First-principles data

Within r²SCAN+rVV10 on r²SCAN geometries, interstitial Mo in amorphous Ta2O5 (+5 charge state, average over supercells) (remark: not checked against measurements; a learned potential made the glass; a lower path may be missing; a saddle is unconfirmed) is found to have a barrier to migrate 10 Å from its lowest site of 3.28 eV.
interstitial Pt in amorphous Si3N4 (0 charge state, average over supercells) was studied in r²SCAN+rVV10 on r²SCAN geometries (remark: not checked against measurements; a learned potential made the glass; the guest binds to a flaw of the glass in some cells; a lower path may be missing; the glass settles at the lowest site, which raises the barrier), where its barrier to migrate 10 Å from its lowest site equals 3.93 eV.
interstitial Ag in amorphous LaAlO3 (+1 charge state, average over supercells) was studied in HSE06 on r²SCAN geometries (remark: not checked against measurements; a learned potential made the glass), where its barrier to migrate 10 Å from its lowest site equals 2.01 eV.
an interstitial Ni atom in porous organosilicate glass (SiCOH) with two methyls per three Si atoms (+1 charge state, average over supercells) was studied in r²SCAN (remark: not checked against measurements; the glass is a bond-switching model), where its barrier to migrate 10 Å from its lowest site equals 1.03 eV.
an extra Ir atom in amorphous ZrO2 (charge 0, mean over cells) was studied in r²SCAN+rVV10 on r²SCAN geometries (remark: not checked against measurements; a learned potential made the glass; a lower path may be missing), where its barrier to migrate 10 Å from its lowest site equals 2.64 eV.
interstitial Ni in amorphous Zn2SiO4 (0 charge state, average over supercells) was studied in r²SCAN (remark: not checked against measurements; a learned potential made the glass; charge or spin leaves the guest in some cells), where its barrier to migrate 10 Å from its lowest site equals 1.96 eV.
Within PBEsol on r²SCAN geometries, an interstitial Co atom in amorphous hydrogenated silicon carbonitride, a-SiCN:H, containing 21 at.% H (+1 charge state, average over supercells) (remark: not checked against measurements; the glass is a bond-switching model; the guest binds to a flaw of the glass in some cells; the glass settles at the lowest site, which raises the barrier; a lower path may be missing) is found to have a barrier to migrate 10 Å from its lowest site of 2.65 eV.
interstitial Ni in amorphous Si4O5N2 (+1 charge state, average over supercells) was studied in r²SCAN+rVV10 on r²SCAN geometries (remark: not checked against measurements; a learned potential made the glass), where its barrier to migrate 10 Å from its lowest site equals 1.83 eV.
Within r²SCAN+rVV10 on r²SCAN geometries, an extra Cr atom in hydrogenated amorphous silicon nitride (SiN:H) with 20% H (charge 0, mean over cells) (remark: not checked against measurements; the glass is a bond-switching model; a lower path may be missing; the guest binds to a flaw of the glass in some cells) is found to have a barrier to migrate 10 Å from its lowest site of 2.66 eV.
an extra Zn atom in borophosphosilicate glass with three B and two P to 14 Si (charge 0, mean over cells) was studied in r²SCAN (remark: not checked against measurements; the glass is a bond-switching model), where its barrier to migrate 10 Å from its lowest site equals 2.07 eV.
Within r²SCAN, interstitial Sn in amorphous Si2N2O (0 charge state, average over supercells) (remark: not checked against measurements; a learned potential made the glass; the guest binds to a flaw of the glass in some cells; an electronic state is unsure) is found to have a barrier to migrate 10 Å from its lowest site of 4.44 eV.
Within HSE06 on r²SCAN geometries, an interstitial Zr impurity in hydrogenated silicon nitride dielectric (amorphous SiN:H, [H] = 20 at.%) (0 charge state, average over supercells) (remark: not checked against measurements; the glass is a bond-switching model; a lower path may be missing; a saddle is unconfirmed; the guest binds to a flaw of the glass in some cells) is found to have a barrier to migrate 10 Å from its lowest site of 5.20 eV.
interstitial Co in amorphous La2O3 (+1 charge state, average over supercells) was studied in r²SCAN+rVV10 on r²SCAN geometries (remark: not checked against measurements; a learned potential made the glass; the glass settles at the lowest site, which raises the barrier; a lower path may be missing), where its barrier to migrate 10 Å from its lowest site equals 2.81 eV.
Within DD-PBE0 on r²SCAN geometries, interstitial Sc in amorphous La2O3 (+3 charge state, average over supercells) (remark: not checked against measurements; a learned potential made the glass; a saddle is unconfirmed; a lower path may be missing; the glass settles at the lowest site, which raises the barrier) is found to have a barrier to migrate 10 Å from its lowest site of 8.53 eV.
interstitial Rh in amorphous Na2Si2O5 (0 charge state, average over supercells) was studied in PBEsol on r²SCAN geometries (remark: not checked against measurements; a learned potential made the glass), where its barrier to migrate 10 Å from its lowest site equals 1.93 eV.
an extra Ag atom in silicon-rich hydrogenated amorphous silicon nitride (SiN:H) with 13% H (charge +1, mean over cells) was studied in DD-PBE0 on r²SCAN geometries (remark: not checked against measurements; the glass is a bond-switching model; a lower path may be missing), where its barrier to migrate 10 Å from its lowest site equals 1.95 eV.
Within PBEsol on r²SCAN geometries, interstitial Ir in amorphous ZrSiO4 (+1 charge state, average over supercells) (remark: not checked against measurements; a learned potential made the glass) is found to have a barrier to migrate 10 Å from its lowest site of 2.66 eV.
Within DD-PBE0 on r²SCAN geometries, interstitial Mg in amorphous SiOCN containing 11% H (0 charge state, average over supercells) (remark: not checked against measurements; the glass is a bond-switching model; a lower path may be missing) is found to have a barrier to migrate 10 Å from its lowest site of 2.32 eV.
interstitial Zr in amorphous InGaZnO4 (+4 charge state, average over supercells) was studied in PBEsol on r²SCAN geometries (remark: not checked against measurements; a learned potential made the glass; a lower path may be missing), where its barrier to migrate 10 Å from its lowest site equals 3.73 eV.
Within PBEsol on r²SCAN geometries, an extra Co atom in phosphosilicate glass with one P to eight Si (+1 charge state, average over supercells) (remark: not checked against measurements; the glass is a bond-switching model) is found to have a barrier to migrate 10 Å from its lowest site of 1.09 eV.
Within PBEsol on r²SCAN geometries, densified glassy SiO2 with a single In interstitial (+1 charge state, average over supercells) (remark: not checked against measurements; the glass is a bond-switching model) is found to have a barrier to migrate 10 Å from its lowest site of 2.07 eV.
Within r²SCAN, an extra Ir atom in amorphous Y2O3 (charge +1, mean over cells) (remark: not checked against measurements; a learned potential made the glass; a lower path may be missing) is found to have a barrier to migrate 10 Å from its lowest site of 3.96 eV.
Within r²SCAN, densified glassy SiO2 with a single Ni interstitial (0 charge state, average over supercells) (remark: not checked against measurements; the glass is a bond-switching model; an electronic state is unsure) is found to have a barrier to migrate 10 Å from its lowest site of 1.84 eV.
Within PBEsol on r²SCAN geometries, interstitial Ba in amorphous La2O3 (+2 charge state, average over supercells) (remark: not checked against measurements; a learned potential made the glass; the glass settles at the lowest site, which raises the barrier; a lower path may be missing) is found to have a barrier to migrate 10 Å from its lowest site of 3.91 eV.
interstitial Ir in amorphous ZnSnO3 (+3 charge state, average over supercells) was studied in r²SCAN (remark: not checked against measurements; a learned potential made the glass; a saddle is unconfirmed), where its barrier to migrate 10 Å from its lowest site equals 3.89 eV.
Within DD-PBE0 on r²SCAN geometries, an interstitial Y atom in amorphous hydrogenated silicon carbonitride, a-SiCN:H, containing 21 at.% H (+1 charge state, average over supercells) (remark: not checked against measurements; the glass is a bond-switching model; the guest binds to a flaw of the glass in some cells; the glass settles at the lowest site, which raises the barrier; a lower path may be missing) is found to have a barrier to migrate 10 Å from its lowest site of 3.74 eV.
Within DD-PBE0 on r²SCAN geometries, interstitial Ir in amorphous La2Si2O7 (0 charge state, average over supercells) (remark: not checked against measurements; a learned potential made the glass) is found to have a barrier to migrate 10 Å from its lowest site of 2.48 eV.
interstitial Li in amorphous HfAl2O5 (+1 charge state, average over supercells) was studied in DD-PBE0 on r²SCAN geometries (remark: not checked against measurements; a learned potential made the glass), where its barrier to migrate 10 Å from its lowest site equals 1.91 eV.
interstitial Ca in amorphous InGaZnO4 (+2 charge state, average over supercells) was studied in r²SCAN+rVV10 on r²SCAN geometries (remark: not checked against measurements; a learned potential made the glass; a lower path may be missing), where its barrier to migrate 10 Å from its lowest site equals 2.70 eV.
interstitial Ca in amorphous LaAlO3 (+2 charge state, average over supercells) was studied in DD-PBE0 on r²SCAN geometries (remark: not checked against measurements; a learned potential made the glass), where its barrier to migrate 10 Å from its lowest site equals 2.99 eV.
Within r²SCAN+rVV10 on r²SCAN geometries, interstitial Ir in amorphous SrTiO3 (0 charge state, average over supercells) (remark: not checked against measurements; a learned potential made the glass) is found to have a barrier to migrate 10 Å from its lowest site of 1.87 eV.
interstitial W in amorphous Si3N4 (+1 charge state, average over supercells) was studied in PBEsol on r²SCAN geometries (remark: not checked against measurements; a learned potential made the glass; an electronic state is unsure; a saddle is unconfirmed; the guest binds to a flaw of the glass in some cells; the glass settles at the lowest site, which raises the barrier), where its barrier to migrate 10 Å from its lowest site equals 4.75 eV.